Simulation summary

MgWPt2 (space group P4/mmm), Cd substituting for Mg, 1 in 8; SevenNet-l3i5 (machine-learned potential); substitution energy: 0.7 eV
Ca5 O6 Zn1 (space group C2/m), (010) slab, film thickness 10.0 Å; r2SCAN+D3(BJ); surface energy σ: 1.8 J m-2
WMoS3Se (space group Cm), sheet, 2 layers; HSE06+D3(BJ); calculated energy gap: 1.4 eV
As1 S5 Sc6 (space group C2/m), titanium at the scandium position (site 2 of 2), 16.7% Ti doping; DFT (LDA); electronic density of states near the Fermi level (within about 0.4 eV): 0.470 states/eV per atom
Co1 Fe3 (space group P4/nmm), (100) slab, film thickness 7.0 Å; DFT-HSE06; workfunction: 3.6 eV
Ir2 Pd1 Zr1 (space group P4/mmm), neutral antisite iridium on the zirconium sublattice, 32-atom host supercell; r2SCAN-L; electronic density of states near the Fermi level (within about 0.4 eV): 0.887 states/eV per atom
MoRh2Al (space group P4/mmm), neutral Mo vacancy, 32-atom cell; PBEsol+U; electronic density of states near the Fermi level (within about 0.4 eV): 0.476 states/eV per atom
Ca3 Ge4 Pt2 Rh2 (space group Immm), neutral calcium vacancy (12-fold site), 33-atom host supercell; DFT-r2SCAN; average outward displacement of the defect's nearest neighbors: -0.001 Å; maximum displacement of a host atom from its unrelaxed position: 0.086 Å